1. hydroxylated wurtzite ZnO(0001), with 5.6 bridging OH per nm², surface Zn atom (bonded to 4 O; 1.3 Å below the adsorbate-free surface's top heavy atom; one of 3 alike) beside the adsorbed product of the step OH* + EtSH → SEt* + H2O, coverage 0.92 per nm²: PBEsol ΔSCF on r²SCAN+rVV10 geometries (remark: its lab check passed, but had no case like this; the slab has an unscreened polarization field; the slab's own field lowers the top's lines by roughly 0.2 eV against the substrate's; its calibration, in a metal, may not carry over; the product may have lower forms) core-level Zn 2p3/2 binding energy (from the vacuum level of the adsorbate-free surface, calibrated to one measured line) 1024.60 eV
2. Ag (space group Fm-3m), Mo on Ag's site: PBEsol + defect scattering theory (remark: the functionals differ widely) residual resistivity in the dilute limit 13.2 μΩ cm per at.%